DFT results

amorphous InGaZnO_x (In/Ga/Zn molar ratio 1/3/2), O atom (bonded to 1 In, 1 Ga and 2 Zn; 2.89 Å from the defect) at an O vacancy holding two H (charge +2; as one H on metal and a hydroxyl; the missing O was bonded to 2 Ga and 2 Zn; nearest metals Zn at 1.5 Å, Ga at 1.9 Å, Zn at 2.2 Å, Ga at 2.3 Å and Ga at 3.3 Å) by LAK on r2SCAN geometries (remark: such values missed their lab check; a learned potential made the glass) → ¹⁷O quadrupolar coupling constant C_Q -2.96 MHz